Simulation summary

When Ba2Fe2OSe2F2 (I4/mmm) is calculated with r²SCAN, the phonon free energy F_ph(50 K) is 31 meV atom⁻¹, the phonon free energy F_ph(100 K) is 27 meV atom⁻¹, the phonon free energy F_ph(200 K) is 8 meV atom⁻¹, the phonon free energy F_ph(298 K) is -22 meV atom⁻¹, the phonon free energy F_ph(600 K) is -157 meV atom⁻¹ and the phonon free energy F_ph(1000 K) is -395 meV atom⁻¹.
We ran r²SCAN on YbCdSn (P-62m, no. 189) and found that its phonon free energy F_ph(50 K) is 15 meV atom⁻¹, its phonon free energy F_ph(100 K) is 7 meV atom⁻¹, its phonon free energy F_ph(200 K) is -25 meV atom⁻¹, its phonon free energy F_ph(298 K) is -69 meV atom⁻¹, its phonon free energy F_ph(600 K) is -249 meV atom⁻¹ and its phonon free energy F_ph(1000 K) is -548 meV atom⁻¹.
We ran r²SCAN+U on double perovskite NiMnSc2O6 and found that its phonon free energy F_ph(50 K) is 71 meV atom⁻¹, its phonon free energy F_ph(100 K) is 70 meV atom⁻¹, its phonon free energy F_ph(200 K) is 64 meV atom⁻¹, its phonon free energy F_ph(298 K) is 50 meV atom⁻¹, its phonon free energy F_ph(600 K) is -26 meV atom⁻¹ and its phonon free energy F_ph(1000 K) is -182 meV atom⁻¹.
When SrO2 (I4/mmm, no. 139) is calculated with r²SCAN, the phonon free energy F_ph(50 K) is 48 meV atom⁻¹, the phonon free energy F_ph(100 K) is 45 meV atom⁻¹, the phonon free energy F_ph(200 K) is 29 meV atom⁻¹, the phonon free energy F_ph(298 K) is 4 meV atom⁻¹, the phonon free energy F_ph(600 K) is -113 meV atom⁻¹ and the phonon free energy F_ph(1000 K) is -326 meV atom⁻¹.
We ran r²SCAN on LaC6N9 (Cmcm, no. 63) and found that its phonon free energy F_ph(50 K) is 121 meV atom⁻¹, its phonon free energy F_ph(100 K) is 119 meV atom⁻¹, its phonon free energy F_ph(200 K) is 108 meV atom⁻¹, its phonon free energy F_ph(298 K) is 91 meV atom⁻¹, its phonon free energy F_ph(600 K) is 9 meV atom⁻¹ and its phonon free energy F_ph(1000 K) is -148 meV atom⁻¹.
We ran r²SCAN on BaZn2O3 (Immm) and found that its phonon free energy F_ph(50 K) is 47 meV atom⁻¹, its phonon free energy F_ph(100 K) is 44 meV atom⁻¹, its phonon free energy F_ph(200 K) is 31 meV atom⁻¹, its phonon free energy F_ph(298 K) is 8 meV atom⁻¹, its phonon free energy F_ph(600 K) is -102 meV atom⁻¹ and its phonon free energy F_ph(1000 K) is -305 meV atom⁻¹.
We ran r²SCAN on Bi3O4F (P2/c, no. 13) and found that its phonon free energy F_ph(50 K) is 45 meV atom⁻¹, its phonon free energy F_ph(100 K) is 41 meV atom⁻¹, its phonon free energy F_ph(200 K) is 23 meV atom⁻¹, its phonon free energy F_ph(298 K) is -5 meV atom⁻¹, its phonon free energy F_ph(600 K) is -128 meV atom⁻¹ and its phonon free energy F_ph(1000 K) is -349 meV atom⁻¹.
When CuAlZrS4 (Imma, no. 74) is calculated with r²SCAN, the phonon free energy F_ph(50 K) is 41 meV atom⁻¹, the phonon free energy F_ph(100 K) is 38 meV atom⁻¹, the phonon free energy F_ph(200 K) is 23 meV atom⁻¹, the phonon free energy F_ph(298 K) is -1 meV atom⁻¹, the phonon free energy F_ph(600 K) is -117 meV atom⁻¹ and the phonon free energy F_ph(1000 K) is -330 meV atom⁻¹.